Computed values

hybrid DFT (HSE06) run on F₈Fe₃H₄O₂ in C2/m, neutral O monovacancy, 34-atom simulation cell (remark: not the ground state) finished: density of states within about 0.4 eV of the Fermi level = 0.120 states/eV per atom, spin polarisation near the Fermi level = -100 %, net spin moment of the cell = 28 μB, largest spin moment on one atom = 4.236 μB
hybrid DFT (HSE06) run on Ag₄CdGe₂S₇ in Cc, Se on the S site (site 2 of 7), site fraction 1/14 finished: lattice constant a = 17.68 Å, lattice constant b = 6.927 Å, lattice constant c = 10.65 Å, mean distance from the doped site to its 4 nearest neighbours = 2.549 Å, change in volume per atom = 0.955 %